r2SCAN meta-GGA run on Y3AuC [Pnma] finished: D(E_F) with spin-orbit interaction = 0.78 per eV per atom
r2SCAN meta-GGA run on PtSbSe [P3m1] finished: D(E_F) with spin-orbit interaction = 0.40 per eV per atom
r2SCAN meta-GGA run on Pd3Bi2Sb [Cmcm, No. 63] finished: D(E_F) with spin-orbit interaction = 0.47 per eV per atom
r2SCAN meta-GGA run on Zr4GeC2Bi [P-6m2, No. 187] finished: D(E_F) with spin-orbit interaction = 0.45 per eV per atom
r2SCAN meta-GGA run on TaNi14Zn [P4/mmm] finished: D(E_F) with spin-orbit interaction = 0.99 per eV per atom, atomisation energy per atom including spin-orbit effects = 4.64 eV/atom
r2SCAN+rVV10 run on Ce2CI2 [R-3m, No. 166] finished: D(E_F) with spin-orbit interaction = 1.35 per eV per atom
r2SCAN meta-GGA run on CrFe3Ir12 [P4/mmm, No. 123] finished: D(E_F) with spin-orbit interaction = 0.83 per eV per atom, atomisation energy per atom including spin-orbit effects = 6.00 eV/atom
r2SCAN meta-GGA run on W2Rh2Pt [C2/c, No. 15] finished: D(E_F) with spin-orbit interaction = 0.68 per eV per atom, atomisation energy per atom including spin-orbit effects = 6.33 eV/atom
r2SCAN meta-GGA run on MgPt5Sn [P4/mmm, No. 123] finished: D(E_F) with spin-orbit interaction = 0.63 per eV per atom
r2SCAN meta-GGA run on CaTi2Bi2O [P4/mmm, No. 123] finished: D(E_F) with spin-orbit interaction = 0.23 per eV per atom
r2SCAN meta-GGA run on MgPt2Si2 [C2/m] finished: D(E_F) with spin-orbit interaction = 0.26 per eV per atom, atomisation energy per atom including spin-orbit effects = 4.97 eV/atom
r2SCAN meta-GGA run on Pd5HgS [P4/mmm, No. 123] finished: D(E_F) with spin-orbit interaction = 0.34 per eV per atom
r2SCAN meta-GGA run on VWIr6 [P-6m2, No. 187] finished: D(E_F) with spin-orbit interaction = 0.47 per eV per atom, atomisation energy per atom including spin-orbit effects = 6.78 eV/atom
r2SCAN meta-GGA run on SrSnGe [P3m1, No. 156] finished: D(E_F) with spin-orbit interaction = 0.06 per eV per atom
r2SCAN+rVV10 run on RhZrTe2 [P2_1/c, No. 14] finished: D(E_F) with spin-orbit interaction = 0.69 per eV per atom
r2SCAN meta-GGA run on La2Pt2Al [C2/c] finished: D(E_F) with spin-orbit interaction = 0.66 per eV per atom, atomisation energy per atom including spin-orbit effects = 5.43 eV/atom